Computed values

According to r2SCAN + Boltzmann transport with a constant mean free path, post-perovskite NaIrO3 (geometry optimized at the r²SCAN level, axis convention a < c < b) (remark: this method missed its lab check; so anisotropic that a polycrystal's value can lie far from the mean; numerically unsure, as it hardly conducts in one direction) has a normal Hall coefficient at 295 K (low field along a, negative for n-type conduction) of -6.30 ×10⁻¹⁰ m³/C, a normal Hall coefficient at 295 K (low field along b, negative for n-type conduction) of -1.67 ×10⁻¹⁰ m³/C, a low-field ordinary Hall coefficient R_H at 295 K for B ∥ c of 0.292 ×10⁻¹⁰ m³/C and a direction-averaged initial slope dρ_H/dB of the ordinary Hall resistivity at 295 K (negative if electron-like) of -2.56 ×10⁻¹⁰ m³/C. According to HSE06-D3(BJ)//r2SCAN+rVV10, bis(ethylcyclopentadienyl)ruthenium adsorbed on a full inhibitor layer of butanethiol (bound by BuSH + OH* → C4H9S* + H2O; 5.7 per nm²), less one molecule per cell, on OH-covered wurtzite CoO(0001) (5.7 bridging OH/nm²) as a model for the native oxide on Co (simulation cell cross-section 1.40 nm²) (remark: not checked against measurements) has an adsorption energy of the intact molecule, negative when bound of -0.59 eV. According to r2SCAN+rVV10, the ligand transfer F* + In(CH3)3 → CH3* + InF(CH3)2, which hands CH3 to a top La atom (originally bonded to 9 F) on LaF3(0001) facet (1.33 nm^2 surface supercell) (remark: this method missed its lab check on barriers; a higher saddle may lie on the way; no saddle was found) has a max_(i<j) (E_j − E_i) along the reaction path, including desorption of 2.73 eV. According to ωB97X-D3(BJ), the transition state of the gas-phase reaction WF6 + Si(OH)(CH3)(OSiH3)2 → W(OSi(CH3)(OSiH3)2)F5 + HF (singlet path; second reactant: a molecular model of a silanol beside a methyl; surface modeled: a low-k organosilicate) has a r(H–F) for the bond being formed of 1.07 Å and a Mayer bond order of the forming H-F bond of 0.61. According to B2GP-PLYP-D3(BJ)//ωB97X-D3(BJ), the gas-phase dissociative electron attachment e⁻ + RhBr(CO)2 → Rh(CO)2⁻ + Br (remark: not checked against measurements) has a thermochemical threshold E_th(0 K) of 0.65 eV. According to HSE06 on r2SCAN geometries, [0001](10-10) slip in hexagonal CdSe (P63mc) (interplanar spacing 2.51 Å at the slip plane) (remark: not checked against measurements; a relaxation didn't converge; the crystal came apart on this path, so it's no barrier to slip) has an unstable stacking energy, atoms relaxed only perpendicular to the fault plane of 914 mJ/m². According to one-shot HSE06 on r2SCAN+rVV10 orbitals and geometries, a free-standing (11-20) film of 6 cation layers cut from α (corundum, R-3c) Al2O3 (indexed on a 4.8 × 4.8 × 13.0 Å cell, with 5 H2O taken up on each face per 36 Å² cell) (remark: not checked against measurements; some molecules are loosely bound and turn easily; sensitive to the arrangement of H) has an ionization energy shift with respect to the bare film (referenced to the bulk band edge, average of both faces) of -1.51 eV. At the ωB97X-D3(BJ) level, gaseous HfCpCl⁺ (doublet, cation of: chloro(cyclopentadienyl)hafnium) shows a shortest distance from the central hafnium atom to a ligand carbon atom of 2.362 Å, a longest center-to-ligand Hf–C distance of 2.472 Å, a r(Hf-Cl) of 2.290 Å and an angle subtended at Hf by Cl and the cyclopentadienyl ring centre of 126 deg. At the CCSD(T)//PBE0-D3(BJ) level, the gas-phase reaction BMe2(OMe) → BMe(OMe) + Me (remark: not checked against measurements) shows a BDE_298 of 425.3 kJ/mol. According to ωB97X-D3(BJ), gaseous SnF2⁻ (doublet, anion of: tin difluoride) has a harmonic normal-mode frequency no. 1 of 3 counted from the lowest of 172 cm-1, a harmonic normal-mode frequency no. 2 of 3 counted from the lowest of 467 cm-1 and a harmonic normal-mode frequency no. 3 of 3 counted from the lowest of 486 cm-1. At the harmonic transition-state theory on rev-vdW-DF2 level, isomerization of the cyclic adsorbate cyclo[CCCH(O)CHCHCH]* to ring-opened CCHCHCHCH(C)O* on Ru(10-15) (remark: this method missed its lab check on barriers) shows a lg(k_fwd/s⁻¹) at 200 °C of 6.3, a lg(k_fwd/s⁻¹) at 300 °C of 7.5, a lg(k_fwd/s⁻¹) at 400 °C of 8.3 and a base-10 logarithm of the reverse reaction rate constant in s⁻¹ at 300 °C of 3.7. At the r2SCAN meta-GGA level, a Zn atom (bonded to 4 O; 3.24 Å from the defect) at interstitial H (charge -1; as a hydroxyl; nearest metals In at 2.4 Å, In at 2.6 Å, In at 2.6 Å, Ga at 2.7 Å and In at 3.0 Å) in amorphous In-Ga-Zn oxide (In:Ga:Zn = 5:1:3) (remark: such values missed their lab check; a learned potential made the glass; the structure isn't a minimum in HSE06; it may ionize in a larger cell; metals trap two of the electrons, and in HSE06 such forms are almost never as stable as charge +1) shows a C_Q (e²qQ/h) of ⁶⁷Zn of 17.5 MHz and an asymmetry parameter η of the electric field gradient tensor of 0.73.